Calculated properties

mBEEF run on Ir7 Zr1 in Fm-3m, neutral H_{i} center, 32-atom supercell, Ir-rich conditions (remark: doubtful: it includes the strain energy of another functional's geometry) finished: E_form = 0.73 eV
r2SCAN+rVV10 run on pyrite-type PbO2, Ni_{Pb} center, 1-in-8 replacement finished: energy of substitution = 1.95 eV